{"formula": "orthorhombic ZrNbN₂", "sg": "Pmmn, orthorhombic", "xc": "PBEsol", "volume [Å³ per atom]": 11}
{"formula": "tetragonal Pt₂CdCu", "sg": "P4/mmm, tetragonal", "xc": "PBEsol", "volume [Å³ per atom]": 15}